First-principles data

Within rev-vdW-DF2, cyclo[CCHCHCHCHCH] adsorbed on Ru/Si-terminated CsCl-type RuSi(110) precovered with 12.3 Si per nm² (0.97 nm² cell) (remark: the surface itself rearranges) is found to have a d_min(C–Si), adsorbate C to surface Si of 1.89 angstrom and a r_max(C–C), adsorbate-internal bonds of 1.41 angstrom.